Crystal	Case	Theory	net QTAIM charge on the adsorbate [e]	Adsorption-induced work function shift Δφ [eV]	Highest adsorbate normal-mode frequency (harmonic approximation) [cm⁻¹]
CH₂OH adsorbed on Ru(0001) precovered with 1.3 dmpd per nm²	1.59 nm² cell, dmpd: 2,4-dimethylpentadienyl	rev-vdW-DF2	-0.29	-0.08	3483